Calculated properties

When LaZrN2 (R-3m) is calculated with SCAN, the electronic density of states near the Fermi level (within about 0.2 eV) is 0.263 states/eV per atom and the average electron speed at the Fermi level is 7.485 10⁵ m/s. When Ru$_{2}$Rh$_{4}$CoCu (C222, #21) is calculated with r²SCAN, the electronic density of states near the Fermi level (within about 0.2 eV) is 1.054 states/eV per atom, the spin polarization near the Fermi level is -7.27 % and the largest local spin magnetic moment μ$_{spin}$ is 1.996 μB. When RuRhCo$_{6}$ (Pmm2, #25) ((001) in-plane biaxial strain of +1%) is calculated with PBEsol, the electronic density of states near the Fermi level (within about 0.2 eV) is 1.146 states/eV per atom, the spin polarization near the Fermi level is -12.55 %, the largest local spin magnetic moment μ$_{spin}$ is 1.652 μB and the average in-plane stress (tensile positive) is 4.373 GPa. When ZrNb$_{2}$Si$_{3}$Ge$_{3}$ (C2, #5) is calculated with AM05, the electronic density of states near the Fermi level (within about 0.2 eV) is 0.240 states/eV per atom. We ran LDA on Ba$_{3}$Mg$_{3}$In$_{2}$Ga (P$\bar{6}$2m, #189) ((11$\bar{2}$0) in-plane biaxial strain of +2%) and found that its electronic density of states near the Fermi level (within about 0.2 eV) is 0.898 states/eV per atom. When Ta$_{8}$Zn (I4/mmm, #139) is calculated with r²SCAN, the electronic density of states near the Fermi level (within about 0.2 eV) is 0.873 states/eV per atom. We ran BEEF-vdW on TiIr$_{4}$Ge$_{3}$ (I4/mmm, #139) and found that its electronic density of states near the Fermi level (within about 0.2 eV) is 0.887 states/eV per atom. We ran LDA on ScAuSn5 (P4/mmm) (on the lattice of ScAuIn5) (remark: doubtful) and found that its electronic density of states near the Fermi level (within about 0.2 eV) is 0.666 states/eV per atom. We ran LDA on CaPdP (P6$_{3}$/mmc, #194) (+2% (10$\bar{1}$0) biaxial strain, out-of-plane dimension fixed) and found that its electronic density of states near the Fermi level (within about 0.2 eV) is 0.626 states/eV per atom. We ran optB88-vdW on TaTiN (P4/nmm, #129) and found that its electronic density of states near the Fermi level (within about 0.2 eV) is 0.911 states/eV per atom. When Ni6CuAu (P2/m) is calculated with PBEsol+SOC, the electronic density of states near the Fermi level (within about 0.2 eV) is 1.528 states/eV per atom, the largest local spin magnetic moment μ$_{spin}$ is 0.548 μB and the largest orbital moment magnitude on any atom is 0.062 μB. We ran r2SCAN+rVV10 on PtWSe$_{4}$ (R$\bar{3}$m, #166) and found that its electronic density of states near the Fermi level (within about 0.2 eV) is 0.226 states/eV per atom. We ran SG4 on ScAg5 (C2/m) (+2% biaxial strain in the (010) plane, other dimensions held) and found that its electronic density of states near the Fermi level (within about 0.2 eV) is 0.495 states/eV per atom. We ran LDA on PtPd$_{3}$Ge$_{4}$ (Pm, #6) and found that its electronic density of states near the Fermi level (within about 0.2 eV) is 0.271 states/eV per atom. We ran LDA+SOC on CoPd$_{3}$ (Cmmm, #65) and found that its electronic density of states near the Fermi level (within about 0.2 eV) is 1.464 states/eV per atom, its largest local spin magnetic moment μ$_{spin}$ is 1.971 μB and its largest orbital moment magnitude on any atom is 0.127 μB. Measurements on CoPd3 (phase not stated) find an ordered moment of 2 μB (for Co, neutron diffraction). We ran PBEsol on UFe4Si4 (I4/m) (+1.2% biaxial strain in the (001) plane) (remark: not the ground state) and found that its electronic density of states near the Fermi level (within about 0.2 eV) is 1.202 states/eV per atom, its spin polarization near the Fermi level is 49.27 %, its largest local spin magnetic moment μ$_{spin}$ is 1.773 μB, its strain energy per atom is 2.791 meV/atom and its average in-plane stress (tensile positive) is 2.757 GPa.